With DFT-r2SCAN, we obtain for Fr2MgTe2 (Ibam, no. 72) (remark: without LO-TO splitting) a highest phonon wavenumber at q = 0 (without LO–TO splitting) of 271 1/cm.
With rVV10, we obtain for HfSe2SnTe2 (C2/m, no. 12) ((100)-plane biaxial strain: -1%) (remark: without LO-TO splitting) a highest phonon wavenumber at q = 0 (without LO–TO splitting) of 184 1/cm.
Calculations on Ti2CuGe (P4/mmm) (+1% biaxial strain in the (001) plane) with PET-OMat-S (machine-learned potential) (remark: without LO-TO splitting) yield a highest phonon wavenumber at q = 0 (without LO–TO splitting) of 306 1/cm.
Calculations on BrCl4IRb2S (I4mm, no. 107) with DFT-HSE06 (remark: without LO-TO splitting) yield a highest phonon wavenumber at q = 0 (without LO–TO splitting) of 340 1/cm.